Calculations on monoclinic Co3NiGe8 (space group C2) with r2SCAN+rVV10 yield a density of states within about 0.4 eV of the Fermi level of 0.316 states/eV per atom.

Calculations on the (110) cubic Rb3Bi surface (space group Fm-3m) (6.3 Å thick) with AM05 yield a surface energy of 0.21 J/m2.

Calculations on ScNi6Si6 (space group P6/mmm) with PBEsol yield an energy of formation of -0.67 eV/atom.

With r2SCAN, we obtain for tetragonal SrAuBi2 (space group P4/nmm) a lattice constant a of 4.777 Å, a lattice constant c of 10.25 Å, a density of 9.970 g/cm³, a mean distance to the nearest neighbour of 3.158 Å and a shortest distance between two atoms of 2.925 Å.